scandium orthoniobate (space group P-42<sub>1</sub>m)
functional: r²SCAN
density: 4.71 g/cm³
cohesive energy: 6.97 eV/atom

MoO<sub>3</sub>H<sub>3</sub> (space group P1)
functional: r2SCAN+rVV10
formation energy: -1.32 eV/atom

Sn<sub>3</sub>Pt<sub>2</sub>RhLu<sub>3</sub> (space group P-62m)
functional: r²SCAN
volume: 20.4 Å³/atom

Ca2TiO4 (space group P21/c), (001) surface
functional: r²SCAN
remark: perhaps lowered by a distortion
surface energy: 0.92 J/m2

Na<sub>2</sub>SiH<sub>6</sub> (space group Fm-3m)
functional: r²SCAN
formation energy: -0.14 eV/atom

AlPdZrLi (space group F-43m)
functional: r2SCAN+rVV10
magnetic moment: 0.00 μB/atom

CsCdBrCl2 (space group P4/mmm)
functional: HSE06
calculated least direct gap: 3.22 eV

In<sub>4</sub>IrLi (space group Cmme)
functional: r²SCAN
density: 8.41 g/cm³
cohesive energy: 3.26 eV/atom
states at Fermi level: 0.29 per eV per atom

Al<sub>4</sub>ZrSc (space group P6<sub>3</sub>mc)
functional: r²SCAN
magnetic moment: 0.00 μB/atom

U<sub>2</sub>NaCl<sub>6</sub> (space group P-3)
functional: r2SCAN+U
volume: 24.6 Å³/atom

La<sub>3</sub>Li<sub>3</sub>Sb<sub>4</sub> (space group I-43d)
functional: HSE06
calculated least direct gap: 0.62 eV

HgCaO<sub>2</sub> (space group R-3m)
functional: r²SCAN
shear modulus: 17 GPa
Young's modulus: 47 GPa